Fe2Ni5Al (space group I4/mmm) | DFT-r2SCAN | net magnetic moment: 0.99 μB per atom